Simulation summary

formula, symmetry, case, functional, remark, result
Co5Mn, #65, -, WC, -, net magnetization 1.49 μ_B/atom
SSeSnZn, #156, "ε_biax = +3% in the (0001) plane, all other strains zero", TASK, doubtful, effective mass of electrons 0.22 m_0
Mg4RbSb3, #123, under uniaxial strain of +1% in the [001] direction, PBE0, -, average volume per atom 31.5 Å³ per atom
PtCo2Ni2Si10, R3m, -, MACE-MPA-0 (machine-learned potential), -, average volume per atom 13.8 Å³ per atom
alpha′-Ag3In, #221, under uniaxial strain of +2.4% in the [111] direction, MVS, -, calculated energy band gap 0.00 eV
C2PtU2, #139, -, GGA-PBEsol, without LO-TO splitting, ω_max(Γ) 633 1/cm
GdYIn2Al4, P4/mmm, -, r²SCAN, -, aggregate shear-wave velocity VS 3.143 km s⁻¹; elastic-constant Debye temperature TD 373.8 K
AuInSc2, #123, -, vdW-DF3-opt1, -, average volume per atom 20.4 Å³ per atom
GaIn3P3Sb, #38, -, MACE-MPA-0 (machine-learned potential), -, formation energy -0.22 eV/atom
PSc2Se, #59, +1.5% (001) biaxial strain, PET-OMat-S (machine-learned potential), -, average volume per atom 20.1 Å³ per atom
Co2PtSi4W2, #156, -, optB86b-vdW, doubtful: it includes the strain energy of another functional's geometry, formation energy -0.11 eV/atom
InAl4P4As, I-4, -, GGA-PBEsol, -, calculated energy band gap 1.52 eV
EuPd, Cmcm, -, optPBE-vdW, "doubtful: the average over energy may be far from the value at the Fermi level itself, and can even change the other way", density of states within about 0.2 eV of the Fermi energy 4.671 states/eV per atom
Nb2WMo, Fm-3m, -, PBEsol+DMFT, -, largest long-lived d-shell local moment in the paramagnetic state 0.066 μ_B; largest instantaneous d-shell moment m_inst 1.747 μ_B; m*/m_band 1.061
Co3Ni3Cu, Cm, -, GGA-PBEsol, -, density of states within about 0.2 eV of the Fermi energy 1.055 states/eV per atom; spin polarization near the Fermi level -69.68 %; largest local spin magnetic moment μ_spin 1.688 μ_B
LaPdSb2, #129, -, HSE, -, average volume per atom 25.7 Å³ per atom
InScSe3, #11, -, GGA-PBEsol, -, aggregate shear-wave velocity VS 1.597 km s⁻¹; elastic-constant Debye temperature TD 183.9 K
Ir2SSeSn2, #7, +1.2% (010) biaxial strain, SevenNet-0 (machine-learned potential), -, E_strain 2.300 meV atom⁻¹; mean biaxial stress (tension positive) 1.504 GPa
Ga5As2Sb3, I-4m2, +1.6% uniaxial strain along [110], evGW0@r2SCAN, -, calculated minimum direct band gap 0.874 eV
Ti3Te4, P63/m, -, HSE, -, calculated energy band gap 0.00 eV
F6InIr, #148, -, HSE, -, calculated energy band gap 3.63 eV
Mn3Se6V, #148, -, GGA-PBEsol, -, density of states within about 0.2 eV of the Fermi energy 0.689 states/eV per atom; spin polarization near the Fermi level -5.72 %; largest local spin magnetic moment μ_spin 2.753 μ_B
C2CuV5, #71, -, vdW-DF-cx, -, density of states within about 0.2 eV of the Fermi energy 0.725 states/eV per atom
CaK2Mn2Te4, #8, -, r²SCAN, -, calculated energy band gap 1.85 eV
WC-type ruthenium monoboride, -, pressure: 4.5 GPa, GGA-PBEsol, -, reflectance at 589 nm 44.54 %; index of refraction n for 589 nm light 3.613; 589 nm extinction coefficient 2.187; index of refraction n for 193 nm light 2.352; 193 nm extinction coefficient 2.042
PtSSe, P63mc, -, SCAN, -, hole effective mass (harmonic mean over directions) 0.996 m_0
MoPt3Se6Te2, #25, keeping the W3MoSe6Te2 lattice, HSEsol, -, calculated energy band gap 0.00 eV
Ti2SiCrC4, P3m1, -, GGA-PBEsol, -, average volume per atom 11.6 Å³ per atom
AgBi6Co, #148, -, PET-OMat-S (machine-learned potential), -, G_VRH 7.18 GPa; VRH Young's modulus 20.59 GPa; elastic constant C11 67.75 GPa; elastic constant C12 55.42 GPa; elastic constant C13 42.93 GPa; elastic constant C33 56.34 GPa
Pd8TeS, P-4, +3% shear strain between [110] and [001], vdW-DF, -, density of states within about 0.2 eV of the Fermi energy 0.483 states/eV per atom
double perovskite Ba2CoO6W, -, -, GGA-PBEsol, -, density of states within about 0.2 eV of the Fermi energy 0.465 states/eV per atom; spin polarization near the Fermi level -99.92 %; G_VRH 63.35 GPa; VRH Young's modulus 166.5 GPa; elastic constant C11 203.0 GPa; elastic constant C12 122.2 GPa
Hg2Pb3Te6Zn, #8, -, TM, -, calculated energy band gap 0.71 eV